Computed values

formula  symmetry  system  method  remark  lowest zone-centre optic mode frequency (negative when imaginary) [1/cm]
In2SnAs  P63/mmc  -  DFT-PBEsol  -  34.76
Ga2Al4N3As3  P3m1, #156  -  PET-OMAD-S (machine-learned potential)  -  33.40
Sc3Cu4  I4/mmm  -  SevenNet-0 (machine-learned potential)  -  77.83
La3ScPt4  P4/mmm, #123  -  SevenNet-0 (machine-learned potential)  -  19.85
MnFeCo2Si2  Pmc2_1, #26  -  MACE-MPA-0 (machine-learned potential)  -  108.2
V7Fe  I4/mmm, #139  -  MACE-MPA-0 (machine-learned potential)  -  164.5
TaFeIrNi  Pmmm, #47  -  PET-OMat-S (machine-learned potential)  -  125.4
ordered K0.4Na0.6Br  C2/m, #12  -  PET-MAD-S 1.6+D3(BJ) (machine-learned potential)  -  33.48
RbGeTe2  I4/mcm, #140  -  PET-OMat-S (machine-learned potential)  -  -62.80
Sn7Si2C3  Cm, #8  -  MACE-MPA-0 (machine-learned potential)  -  41.08
ordered Ga0.5Al0.5As0.5Sb0.5  Pmc2_1, #26  -  SG4  -  41.61
tetrataenite (FeNi)  -  at 8 GPa  DFT-PBEsol  -  225.1
Ti5WRu4  P4/mmm, #123  -  PET-OMat-S (machine-learned potential)  -  62.11
AgHg2AlSe2S2  P1, #1  -  PET-OMAD-S (machine-learned potential)  -  19.81
CrAu2  Pnma, #62  -  DFT-PBEsol  not the ground state  50.34
Ti6Tl2O  Fm-3m, #225  -  DFT-PBEsol  -  84.04
HgMnSeTe  P-4m2, #115  -  PET-OMat-S (machine-learned potential)  not the ground state  22.20
Zn6SSe4Te  P3m1  -  Stillinger-Weber (force field)  -  37.14
ScMnGe  P4/nmm, #129  -  DFT-PBEsol  -  126.5
Tl2GeI4  I4/mmm, #139  -  PET-OMAD-S (machine-learned potential)  -  -27.69
Sr2Pt3LiAs4  P-4m2, #115  -  DFT-PBEsol  -  50.24
Pt4GeS4Se  R3m, #160  -  PET-OMat-S (machine-learned potential)  -  -93.27
Ba4RuAu  C2/m, #12  -  DFT-HSE06  -  -71.53
CuCo  Pmma, #51  -  DFT-PBEsol  -  108.0